Task: estimate the GW (G₀W₀@PBE) result for zinc-blende aluminum monophosphide in F-43m.
Answer: computed direct gap E_g,dir 4.340 eV
In the lab, it shows a smallest direct gap of 3.6 eV (cubic, 4.2 K, at Γ point).

Task: estimate the HSE03 result for Ag3CuI4 in P-43m (+0.8% biaxial strain in the (110) plane).
Answer: computed direct gap E_g,dir 2.201 eV

Task: estimate the rVV10 result for GeSc2S2Te2 in R3m.
Answer: computed direct gap E_g,dir 0.818 eV

Task: estimate the WC result for K3Cl2I in P-6m2 (at 8 GPa).
Answer: computed direct gap E_g,dir 3.382 eV